Simulation summary

r2SCAN run on Ga3Al5N7As (R3m, rhombohedral) finished: DOS near E_F (about ±0.4 eV) = 0.084 states/eV per atom
PBEsol run on YGaPbSi (P4/mmm, tetragonal) finished: lowest optical phonon frequency at Γ (imaginary shown as negative) = 38.05 1/cm
r2SCAN run on FeCo2Ni9 (P4/mmm, tetragonal) finished: enthalpy of formation = 0.0 eV atom⁻¹
HSE06 run on CoRh2Se2S2 (Imma) finished: calculated electronic band gap = 0.0 eV
r2SCAN run on Pb5Se4Te (P-3m1) (remark: doubtful: it includes the strain energy of another functional's geometry) finished: enthalpy of formation = -0.5 eV atom⁻¹
PBEsol run on CaY3In8 (R3m, rhombohedral) finished: enthalpy of formation = -0.4 eV atom⁻¹
rVV10 run on C5H11NO2 (P2_1/c, monoclinic), at 4 GPa (remark: doubtful: two programs disagree under rVV10) finished: conduction-band effective mass = 4.14 m0
HSE06 run on SrIr4P3 (P4/mmm, tetragonal) (remark: doubtful: it includes the strain energy of another functional's geometry) finished: enthalpy of formation = -0.8 eV atom⁻¹
HSE06 run on SrMoO4 (I4_1/a, tetragonal), at 16 GPa finished: unit-cell edge length a = 5.195 Å, lattice parameter c = 11.20 Å, mass density = 5.438 g/cm3, ⟨d_NN⟩ = 1.865 Å; vs expt.: SrMoO4 (I41/a) at ambient pressure: density 4.662 g/cm³ (298 K); SrMoO4 (scheelite type, I41/a) at ambient pressure: a = 5.38, c = 11.97 Å
MACE-MPA-0 (machine-learned potential) run on LiLa2AgO2Se2 (P-4m2) finished: enthalpy of formation = -2.3 eV atom⁻¹
LDA run on Sn4SiC5 (R3m), on the lattice of Ge4SiC5 finished: DOS near E_F (about ±0.2 eV) = 0.241 states/eV per atom
LDA run on CaZnSi (P6_3/mmc, hexagonal), -2.25% biaxial strain in the (0001) plane finished: calculated electronic band gap = 0.0 eV